{"formula": "pair of neutral La and Hg atoms in vacuum", "case": "head-on impact, CM-frame energies, lowest electronic state obtained", "xc": "scalar-relativistic LDA", "remark": "not checked against measurements", "closest-approach distance at 1000 eV [Å]": 0.781, "closest-approach distance at 3000 eV [Å]": 0.577}
{"formula": "pair of neutral H and Hg atoms in vacuum", "case": "head-on impact, CM-frame energies, lowest electronic state obtained", "xc": "scalar-relativistic PBE0", "remark": "not checked against measurements", "closest-approach distance at 1000 eV [Å]": 0.2278, "closest-approach distance at 3000 eV [Å]": 0.1327}
{"formula": "pair of neutral Mo and Hf atoms in vacuum", "case": "head-on impact, CM-frame energies, lowest electronic state obtained", "xc": "scalar-relativistic LDA", "remark": "not checked against measurements", "closest-approach distance at 300 eV [Å]": 0.926, "closest-approach distance at 1000 eV [Å]": 0.701, "closest-approach distance at 3000 eV [Å]": 0.519}
{"formula": "pair of neutral V and Sr atoms in vacuum", "case": "head-on impact, CM-frame energies, lowest electronic state obtained", "xc": "scalar-relativistic PBE0", "remark": "not checked against measurements", "closest-approach distance at 1 eV [Å]": 2.123, "closest-approach distance at 3 eV [Å]": 1.879, "closest-approach distance at 10 eV [Å]": 1.596, "closest-approach distance at 30 eV [Å]": 1.332, "closest-approach distance at 100 eV [Å]": 1.049, "closest-approach distance at 300 eV [Å]": 0.810}
{"formula": "pair of neutral Si and Rh atoms in vacuum", "case": "head-on impact, CM-frame energies, lowest electronic state obtained", "xc": "scalar-relativistic MP2", "remark": "not checked against measurements", "closest-approach distance at 1 eV [Å]": 1.536, "closest-approach distance at 3 eV [Å]": 1.491, "closest-approach distance at 10 eV [Å]": 1.380, "closest-approach distance at 30 eV [Å]": 1.214, "closest-approach distance at 100 eV [Å]": 0.991, "closest-approach distance at 300 eV [Å]": 0.764}
{"formula": "pair of neutral Se and Pt atoms in vacuum", "case": "head-on impact, CM-frame energies, lowest electronic state obtained", "xc": "scalar-relativistic PBE0", "remark": "not checked against measurements; lacks spin-orbit coupling, which matters here", "closest-approach distance at 1 eV [Å]": 1.738, "closest-approach distance at 3 eV [Å]": 1.684, "closest-approach distance at 10 eV [Å]": 1.563, "closest-approach distance at 30 eV [Å]": 1.389, "closest-approach distance at 100 eV [Å]": 1.154}
{"formula": "an isolated pair of neutral Zr atoms", "case": "lowest electronic state found, head-on collision, by centre-of-mass energy", "xc": "scalar-relativistic ωB97M-V", "remark": "not checked against measurements", "closest-approach distance at 1000 eV [Å]": 0.652, "closest-approach distance at 3000 eV [Å]": 0.466}
{"formula": "pair of neutral Se and Br atoms in vacuum", "case": "head-on impact, CM-frame energies, lowest electronic state obtained", "xc": "scalar-relativistic MP2", "remark": "not checked against measurements", "closest-approach distance at 1 eV [Å]": 1.804, "closest-approach distance at 3 eV [Å]": 1.724, "closest-approach distance at 10 eV [Å]": 1.568, "closest-approach distance at 30 eV [Å]": 1.360, "closest-approach distance at 100 eV [Å]": 1.086, "closest-approach distance at 300 eV [Å]": 0.833}
{"formula": "an isolated pair of neutral K and Cd atoms", "case": "lowest electronic state found, head-on collision, by centre-of-mass energy", "xc": "scalar-relativistic LDA", "remark": "not checked against measurements", "closest-approach distance at 1000 eV [Å]": 0.589, "closest-approach distance at 3000 eV [Å]": 0.3999}
{"formula": "pair of neutral Cu and Sr atoms in vacuum", "case": "head-on impact, CM-frame energies, lowest electronic state obtained", "xc": "scalar-relativistic Hartree-Fock", "remark": "not checked against measurements", "closest-approach distance at 1000 eV [Å]": 0.599, "closest-approach distance at 3000 eV [Å]": 0.4171}
{"formula": "an isolated pair of neutral K and Mn atoms", "case": "lowest electronic state found, head-on collision, by centre-of-mass energy", "xc": "scalar-relativistic PBE0", "remark": "not checked against measurements", "closest-approach distance at 1 eV [Å]": 2.449, "closest-approach distance at 3 eV [Å]": 1.946, "closest-approach distance at 10 eV [Å]": 1.519, "closest-approach distance at 30 eV [Å]": 1.218, "closest-approach distance at 100 eV [Å]": 0.920, "closest-approach distance at 300 eV [Å]": 0.697}
{"formula": "pair of neutral Tc and Bi atoms in vacuum", "case": "head-on impact, CM-frame energies, lowest electronic state obtained", "xc": "scalar-relativistic PBE0", "remark": "not checked against measurements", "closest-approach distance at 300 eV [Å]": 1.005, "closest-approach distance at 1000 eV [Å]": 0.751, "closest-approach distance at 3000 eV [Å]": 0.550}
{"formula": "pair of neutral Xe and Lu atoms in vacuum", "case": "head-on impact, CM-frame energies, lowest electronic state obtained", "xc": "scalar-relativistic MP2", "remark": "not checked against measurements", "closest-approach distance at 1 eV [Å]": 2.660, "closest-approach distance at 3 eV [Å]": 2.329, "closest-approach distance at 10 eV [Å]": 1.954, "closest-approach distance at 30 eV [Å]": 1.624, "closest-approach distance at 100 eV [Å]": 1.283, "closest-approach distance at 300 eV [Å]": 1.002}
{"formula": "an isolated pair of neutral Nb and In atoms", "case": "lowest electronic state found, head-on collision, by centre-of-mass energy", "xc": "scalar-relativistic MP2", "remark": "not checked against measurements; less sure, as one determinant describes the pair poorly", "closest-approach distance at 3 eV [Å]": 1.987, "closest-approach distance at 10 eV [Å]": 1.772}
{"formula": "pair of neutral C and Rh atoms in vacuum", "case": "head-on impact, CM-frame energies, lowest electronic state obtained", "xc": "scalar-relativistic CCSD(T)", "remark": "not checked against measurements", "closest-approach distance at 1000 eV [Å]": 0.4053, "closest-approach distance at 3000 eV [Å]": 0.2617}
{"formula": "isolated Ta⁰–Ta⁰ atom pair", "case": "head-on impact, CM-frame energies, lowest electronic state obtained", "xc": "scalar-relativistic ωB97M-V", "remark": "not checked against measurements", "closest-approach distance at 300 eV [Å]": 0.970, "closest-approach distance at 1000 eV [Å]": 0.751, "closest-approach distance at 3000 eV [Å]": 0.573}